Calculated properties

Task: estimate the r2SCAN result for wurtzite-type Al$_{0.67}$Sc$_{0.33}$N doped with titanium on 2.08% of the cation sites and carbon on 2.08% of the anion sites (stress-free, one quasi-random Al31Sc16TiCN47 cell, uniform polarization reversal through the layered hexagonal structure) (remark: not checked against measurements).
Answer: activation barrier for ferroelectric switching 85.1 meV per formula unit, E$_{reversed}$ − E$_{initial}$ (dopants fixed in place) 2.0 meV per formula unit and spontaneous polarisation along c, taken as half the switched charge 109.2 μC cm⁻²

Task: estimate the scalar-relativistic r2SCAN result for a neutral Be atom interacting with a neutral Lu atom in vacuum (lowest electronic state found).
Answer: HOMO energy at 1.6 Å -3.42 eV, HOMO energy at 1.8 Å -3.80 eV, HOMO energy at 2 Å -3.93 eV, HOMO energy at 2.2 Å -3.78 eV and HOMO energy at 2.4 Å -3.86 eV

Q: What does r2SCAN with HSE06 band edges give for B in an interstitial position (B$_{\mathrm{i}}$) in bixbyite yttria (remark: a lower state may be missing; the host's gap may be too narrow)?
A: The ε(+/0) − E$_v$ is 4.51 eV, the E$_c$ − ε(+/0) is 1.14 eV, the ε(0/-) − E$_v$ is 4.92 eV and the E$_c$ − ε(0/-) is 0.73 eV.

Task: estimate the harmonic transition-state theory on rev-vdW-DF2 result for the carbon-depositing step CH$_2$C* → CH$_2$* + C* on mixed aluminum/scandium-terminated Al$_3$Sc(111) (remark: this method missed its lab check on barriers; an adsorbed atom has sunk below the surface).
Answer: log10 of the site-normalized backward rate constant in s⁻¹ at unit coverages, 300 °C -6.2

Q: What does optB88-vdW//r2SCAN+rVV10 give for the reaction RuO4 → RuO3* + O* at a full inhibitor layer of 1,3-dimethylimidazol-2-ylidene (bound by IMe → C5H7N2* + ½ H2; 3.8 per nm²) on clean Ru(0001) (1.57 nm² cell) (remark: not checked against measurements; the inhibitors move aside, over an unknown barrier)?
A: The adsorbed-product state energy with respect to the isolated reactants is -2.35 eV.

Q: What does r2SCAN give for Co at the Al position (Co$_{\mathrm{Al}}$) in Al7 In1 N8 in Cm, no. 8 (an ordered alloy, on the 4b site with 4 N neighbours at a mean 1.89 Å)?
A: The closest cobalt–nitrogen distance, charge state +2 is 1.77 Å, the off-center displacement of Co (charge state +2) is 0.02 Å, the closest cobalt–nitrogen distance, charge state 0 is 1.92 Å, the off-center displacement of Co (charge state 0) is 0.02 Å, the closest cobalt–nitrogen distance, charge state -1 is 1.98 Å and the off-center displacement of Co (charge state -1) is 0.04 Å.

Task: estimate the r2SCAN+rVV10 result for a substrate-free HfO$_2$ film 8 cation layers thick, cut parallel to the (110) plane of the monoclinic P21/c crystal (with 3 NH3 taken up on each face per 38 Å² cell) (remark: not checked against measurements).
Answer: avg. M–NH$_2$ bond length (surface NH$_2$, bound to 2 cations) 2.26 Å, average Bader charge on surface NH$_2$ groups coordinated to 2 metal atoms -0.62 e, ⟨q$_{Bader}$⟩ of surface NH$_3$ not bound to cations 0.01 e, mean surface M–(μ_1-NH$_3$) distance 2.32 Å, mean Bader charge q$_B$ of surface NH$_3$ ligands bound to 1 metal centre 0.06 e and mean cation–O bond length for 3-coordinate O at the surface 2.10 Å

Q: What does ωB97M-V//ωB97X-D3(BJ) give for the gas-phase reaction Ru(EtCp)(dmpd) + Si(OH)4 → Ru(OSi(OH)3)(dmpd) + EtCpH (second reactant: a molecular model of a silanol, in a model with no Si-H; surface modeled: silica; EtCpH: 1-ethylcyclopentadiene, dmpd: 2,4-dimethylpentadienyl)?
A: The Eckart tunneling coefficient of the highest-lying transition state at 100 °C is 1, the Eckart tunneling coefficient of the highest-lying transition state at 200 °C is 1, the Eckart tunneling coefficient of the highest-lying transition state at 300 °C is 1 and the Eckart tunneling coefficient of the highest-lying transition state at 400 °C is 1.

Task: estimate the one-shot HSE06 on r2SCAN+rVV10 orbitals and geometries result for a slab model of the orthorhombic Pca21 Hf$_{0.5}$Zr$_{0.5}$O$_2$ (110) surface (free-standing, 8 cation layers) (polar axis c, Hf and Zr in alternate planes, at +1.5% biaxial strain, bare) (remark: not checked against measurements; the k-mesh can miss a band edge).
Answer: mean electron affinity χ of the two faces, referenced to the bulk conduction band minimum 1.13 eV

Q: What does r2SCAN+rVV10 give for clean a-Al$_2$O$_3$ (1.11 nm² cell) (remark: one patch of a glass that a learned potential made)?
A: The E$_{HOMO}$ of the slab's top half (vs. vacuum level) is -7.21 eV and the E$_{CBM}$ − E$_{vac}$ for the slab's top half is -2.87 eV.

Task: estimate the HSE06 + Boltzmann transport with a constant mean free path result for Ca1 Pt2 in P6$_3$/mmc, no. 194 (r2SCAN structure) (remark: the same calculation in r2SCAN missed its lab check; a component's sign depends on the scattering that is assumed).
Answer: ordinary Hall coefficient R$_0$ at 295 K in a weak field parallel to a (negative for electron-like carriers) -8.17 ×10⁻¹⁰ m³/C, low-field ordinary Hall coefficient R$_H$ at 295 K for B ∥ c -0.169 ×10⁻¹⁰ m³/C and ordinary R$_H$ at 295 K (low-field limit, directional average, negative if electron-like) -5.50 ×10⁻¹⁰ m³/C

Q: What does HSE06 + transition-state theory with r2SCAN prefactors give for H_i in a-InGaZnO$_4$ (quench rate 3 K/ps) (168-atom sample no. 3) (remark: a learned potential made the glass; the activation energy is too high, to judge by measurements)?
A: The Arrhenius activation energy of the defect diffusivity (q = +1, 100–400 °C) is 1.06 eV and the log10 of the diffusion pre-exponential factor D$_0$ in cm²/s, charge state +1, 100 to 400 °C is -2.1.

Task: estimate the transition-state theory on optB88-vdW//r2SCAN+rVV10 result for the reaction [CHO2]* + HfCl4 → Cl* + [CHO2]HfCl3* at a full inhibitor layer of HCOOH (bound by HCOOH → CHO2* + ½ H2; 6.7 per nm²) on bare Cu(111) (1.48 nm² cell, gas at 10 Pa) (remark: not checked against measurements; with estimated vibrations).
Answer: Arrhenius activation energy for reaction from the adsorbed state (250 °C) 0.09 eV, common logarithm of the forward reaction rate coefficient (per second, from the adsorbed state) at 250 °C 12.3, log10 of the rate constant of the reverse reaction in s⁻¹ at 250 °C 8.4 and log10 of the gross forward rate per site in s⁻¹ at 250 °C, not corrected for the reverse reaction 4.1

Q: What does RPBE give for Mg solute at the Σ3 (111)[1$\bar{1}$0] STGB in fcc Al (one solute atom per 0.83 nm²) (remark: only its sign in r2SCAN was checked against measurements)?
A: The solute-induced change in the work of separation per solute atom in the Rice-Wang model, lowest-energy site on either fracture surface (negative = embrittling) is -0.25 eV.

Task: estimate the PBE0-D3(BJ) result for the gas-phase reaction [Nb(OEt)5]2 → 2 Nb(OEt)5 (remark: not checked against measurements).
Answer: enthalpy of dissociation at 298 K 134.8 kJ/mol and entropy change of the reaction at 298 K and 1 bar 254 J/(mol K)

Task: estimate the r2SCAN+rVV10 result for a C atom (in C3H9Si; bonded to 3 H and Si; one of 3 alike) of reacted SiMe3Cl (split into C3H9Si (on O) and Cl (on Mg)) on clean MgO(100) surface (coverage 0.71 per nm²) (remark: other products may be lower).
Answer: smallest bonded C–H distance 1.09 Å, C-H bond length (max) 1.10 Å, C–Si bond length 1.86 Å and Δz above the uppermost heavy atom of the adsorbate-free surface 3.0 Å